We ran r2SCAN+rVV10 on a surface O atom (bonded to 3 In, and to B of the adsorbate; 0.2 Å above the adsorbate-free surface's top heavy atom) beside reacted BCl3 (split into BCl2 (on O) and Cl (on In)) on C-type (bixbyite) In2O3(111) without adsorbates (adsorbed at an areal density of 0.56/nm²) (remark: other products may be lower) and found that its shortest bond length O-In is 2.34 Å, its longest bond length O-In is 2.38 Å and its bond length O-B (to the adsorbate) is 1.35 Å.